Simulation summary

Within LC-ωPBE-D3(BJ)/SMD//B3LYP-D4 with no outer waters, the aqueous conversion of [Mo(C6H6O7)(OH)2(H2O)] (distorted octahedral, triplet, ligand bound by 1 alcohol OH and 2 carboxyl O, protonated at carboxyl O and coordinated alcohol O) to [MoO(C6H6O7)(H2O)2] (octahedral, singlet, ligand bound by 1 alcohol O and 2 carboxyl O, protonated at carboxyl O ×2) (balanced by liquid water; ligand, in any protonation state: citrate) (remark: not checked against measurements) is found to have a ΔG⦵ at 25 °C of 20.6 kJ mol⁻¹.
the aqueous conversion of [Cd(C2H7NO)2(H2O)2]²⁺ (distorted octahedral, singlet, ligand bound by 2 alcohol OH and 2 amine N, protonated at coordinated alcohol O ×2) to [Cd(C2H7NO)2(H2O)]²⁺ (square pyramidal, singlet, ligand bound by 2 alcohol OH and 2 amine N, protonated at coordinated alcohol O ×2) (balanced by liquid water; ligand, in any protonation state: ethanolamine) was studied in r²SCAN-D4/SMD//B3LYP-D4 with no outer waters (remark: not checked against measurements), where its ΔG⦵ at 25 °C equals 8.1 kJ mol⁻¹.
Within LC-ωPBE-D3(BJ)/SMD//B3LYP-D4 with no outer waters, the aqueous conversion of [Mn(HSO4)(H2O)5]⁺ (octahedral, sextet, ligand bound by 1 sulfuryl O, protonated at sulfuryl O) to [Mn(HSO4)(H2O)4]⁺ (octahedral, sextet, ligand bound by 2 sulfuryl O, protonated at sulfuryl O) (balanced by liquid water; ligand, in any protonation state: sulfate) (remark: not checked against measurements) is found to have a ΔG⦵ at 25 °C of 13.4 kJ mol⁻¹.
the aqueous conversion of [WF3(OH)2(H2O)]⁻ (octahedral, triplet) to [WOF3(H2O)2]⁻ (octahedral, singlet) (mass-balanced with liquid-phase water) was studied in r²SCAN-D4/SMD//B3LYP-D4 with no outer waters (remark: not checked against measurements; a species may have a lower form), where its ΔG⦵ at 25 °C equals 65.8 kJ mol⁻¹.
the aqueous conversion of [Ti(C4H4O6)(H2O)4]⁺ (octahedral, doublet, ligand bound by 1 alcohol O and 1 carboxyl O, protonated at alcohol O and carboxyl O) to [Ti(C4H4O6)(H2O)5]⁺ (pentagonal bipyramidal, doublet, ligand bound by 1 alcohol O and 1 carboxyl O, protonated at alcohol O and carboxyl O) (balanced by liquid water; ligand, in any protonation state: L-tartrate) was studied in PBE0-D3(BJ)/SMD//B3LYP-D4 with no outer waters (remark: not checked against measurements), where its ΔG⦵ at 25 °C equals 29.4 kJ mol⁻¹.
Within LC-ωPBE-D3(BJ)/SMD//B3LYP-D4 with no outer waters, the aqueous conversion of [La(C3H2O4)(OH)(H2O)6] (distorted dodecahedral, singlet, ligand bound by 1 carboxyl O) to [La(C3H2O4)(OH)(H2O)3] (octahedral, singlet, ligand bound by 2 carboxyl O) (balanced by liquid water; ligand, in any protonation state: malonate) (remark: not checked against measurements) is found to have a ΔG⦵ at 25 °C of -15.0 kJ mol⁻¹.
Within LC-ωPBE-D3(BJ)/SMD//B3LYP-D4 with no outer waters, the aqueous conversion of [WF(OH)4(H2O)]⁻ (octahedral, triplet) to [WOF(OH)2]⁻ (square planar, singlet) (mass-balanced with liquid-phase water) (remark: not checked against measurements) is found to have a ΔG⦵ at 25 °C of 32.9 kJ mol⁻¹.
Within ωB97M-V/SMD//B3LYP-D4 with no outer waters, the aqueous conversion of [Au(C2H6NO)(H2O)2]²⁺ (square planar, singlet, ligand bound by 1 alcohol O and 1 amine N) to [Au(C2H7NO)(OH)(H2O)]²⁺ (square planar, singlet, ligand bound by 1 alcohol OH and 1 amine N, protonated at coordinated alcohol O) (balanced by liquid water; ligand, in any protonation state: ethanolamine) (remark: not checked against measurements) is found to have a ΔG⦵ at 25 °C of 5.0 kJ mol⁻¹.
Within r²SCAN-D4/SMD//B3LYP-D4 with no outer waters, the aqueous conversion of [Ga(C10H13N2O8)(H2O)] (octahedral, singlet, ligand bound by 2 amine N and 3 carboxyl O, protonated at carboxyl O) to [Ga(C10H13N2O8)] (octahedral, singlet, ligand bound by 2 amine N and 4 carboxyl O, protonated at carboxyl O) (balanced by liquid water; ligand, in any protonation state: ethylenediaminetetraacetate) (remark: not checked against measurements) is found to have a ΔG⦵ at 25 °C of 3.3 kJ mol⁻¹.
the aqueous conversion of [Pd(C3H3O4)(H2O)3]⁺ (square planar, singlet, ligand bound by 1 carboxyl O, protonated at carboxyl O) to [Pd(C3H3O4)(H2O)2]⁺ (square planar, singlet, ligand bound by 2 carboxyl O, protonated at carboxyl O) (balanced by liquid water; ligand, in any protonation state: malonate) was studied in LC-ωPBE-D3(BJ)/SMD//B3LYP-D4 with no outer waters (remark: not checked against measurements), where its ΔG⦵ at 25 °C equals 5.3 kJ mol⁻¹.
the aqueous conversion of [Hg(SO4)(OH)(H2O)2]⁻ (distorted seesaw, singlet, ligand bound by 1 sulfuryl O) to [Hg(SO4)(OH)(H2O)]⁻ (T-shaped, singlet, ligand bound by 1 sulfuryl O) (balanced by liquid water; ligand, in any protonation state: sulfate) was studied in PBE0-D3(BJ)/SMD//B3LYP-D4 with no outer waters (remark: not checked against measurements), where its ΔG⦵ at 25 °C equals -4.5 kJ mol⁻¹.
the aqueous conversion of [Fe(C2O4)2(H2O)2]²⁻ (octahedral, quintet, ligand bound by 4 carboxyl O) to [Fe(C2O4)2(H2O)]²⁻ (trigonal bipyramidal, quintet, ligand bound by 4 carboxyl O) (balanced by liquid water; ligand, in any protonation state: oxalate) was studied in r²SCAN-D4/SMD//B3LYP-D4 with no outer waters (remark: not checked against measurements), where its ΔG⦵ at 25 °C equals 7.8 kJ mol⁻¹.